Calculated properties

Ga3 S1 Se1 Te1, 2D slab / DFT-LDA (remark: doubtful) / VBM depth below vacuum: 5.46 eV
iron(II) pyrophosphate(010) surface (C2/m), 12.0 Å thick / optB88-vdW / VBM depth below vacuum: 4.48 eV
Br1 F3 Pd1 Rb2(110) surface (Amm2), 7.2 Å thick / r²SCAN+rVV10 (remark: doubtful: the cells may differ in a second way, such as a distortion that only some of them made, so their differences needn't come from the stated change) / VBM depth below vacuum: 5.13 eV
As1 P1 (P2₁/m), 2D slab, thickness of 2 layers / MS1 / VBM depth below vacuum: 5.56 eV
Se1 Sn1 Te1(010) surface (Pnma), 6.0 Å thick / WC / VBM depth below vacuum: 4.89 eV
Ni1 S4 Zr2(010) surface (Cm), 3.6 Å thick / SG4 / VBM depth below vacuum: 5.16 eV
As1 Bi1 Hg1, thin film exposing the (112̄0) face, film thickness ~8 Å / HSE12s (remark: doubtful: this k-mesh is coarse for a metal) / VBM depth below vacuum: 4.59 eV
Ag1 P2 Sc1 Se6 (P3̄1c), 2D slab, thickness of 4 layers / DFT-LDA (remark: doubtful: the cell may not be fully relaxed) / VBM depth below vacuum: 5.76 eV
Ag1 Bi1 Sr1(110) surface (F4̄3m), 5.0 Å thick / r²SCAN / VBM depth below vacuum: 3.44 eV
ordered Sr₀.₅Ca₀.₅I₂ (P2/m), 2D slab, 1 ML / vdW-DF3-opt2 / VBM depth below vacuum: 6.96 eV
Mg2 S4 Se1 Zn3(100) surface (I4̄m2), 3.9 Å thick / optPBE-vdW / VBM depth below vacuum: 6.30 eV
aluminum oxide(101̄0) surface (P6₃/mmc), 7.8 Å thick / sX-LDA / VBM depth below vacuum: 7.64 eV
Pb1 S1 Sn1 Te1(010) surface (P2₁/m), 4.3 Å thick / DFT-LDA / VBM depth below vacuum: 4.95 eV
Rb2P2MnS6 (P21/c), (010) surface, 6.1 Å film / GGA-PBEsol / VBM depth below vacuum: 3.83 eV
ordered Cs₀.₅Li₀.₅I(100) surface (P4/nmm), 11.0 Å thick / GGA-PBEsol / VBM depth below vacuum: 5.85 eV
As1 Ga1 Mg1(001) surface (C2), 22.5 Å thick / WC / VBM depth below vacuum: 3.29 eV
Al3 In1 P2 Sb2(112̄0) surface (R3m), 6.3 Å thick / GGA-PBEsol / VBM depth below vacuum: 5.12 eV
Au1 Ba1 Sc1 Te3(110) surface (Cmcm), 8.3 Å thick / HSEsol / VBM depth below vacuum: 4.72 eV
Al3 As3 Ga2 Sb2(100) surface (Imm2), 4.1 Å thick / HSE / VBM depth below vacuum: 5.33 eV
Cl1 Cu1 In2 Se3(010) surface (Cm), 6.1 Å thick / DFT-LDA / VBM depth below vacuum: 5.57 eV
Pt3 S4 Se4 Sn1 (Cm), 2D slab, thickness of 2 layers / rVV10 (remark: doubtful) / VBM depth below vacuum: 5.86 eV
F1 I1 Pb1 (P4/nmm), 2D slab, 1 ML / rev-vdW-DF2 / VBM depth below vacuum: 6.68 eV
barium yttrium tantalate(100) surface (I4/m), 8.9 Å thick / HSE / VBM depth below vacuum: 6.44 eV
Ag1 Cs2 F6 Rh1(110) surface (Fm3̄m), 9.3 Å thick / HSE / VBM depth below vacuum: 6.45 eV